DFT results

Calculations on CoRhTaO$_{6}$ [P4$_{2}$nm, tetragonal] with r²SCAN+U yield a plasma frequency ω$_{p}$ of 0.25 eV, an rms band velocity at the Fermi level of 0.86 ×10⁵ m/s, a resistivity–mean free path product (ρλ) of 753 ×10⁻¹⁶ Ω m², an ω$_{p}$,min of 0.19 eV, a maximum plasma frequency of 0.27 eV and a ρλ product along the best axis of 659 ×10⁻¹⁶ Ω m².